{"compound": "CdC4N2H10Cl4F6", "space_group": "C2/c, No. 15", "method": "r²SCAN+U, scaled to measurement", "Mn²⁺ emission energy (r2SCAN+U) [eV]": 2.01}
{"compound": "Na3Mg4InSi8O22F2", "space_group": "P1, No. 1", "method": "r²SCAN+U, scaled to measurement", "Mn²⁺ emission energy (r2SCAN+U) [eV]": 1.93}